Computed values

When an O vacancy near the interface of orthorhombic Hf0.5Zr0.5O2(100) on amorphous SiO2 (5.8 Å into the amorphous SiO2 from interface 2, at a site bonded to 2 Si) is calculated with TASK (remark: one site in one model; the same calculation in HSE06 missed its lab check), the ε(+2/0) above the valence band of orthorhombic-phase Hf0.5Zr0.5O2 is 0.60 eV.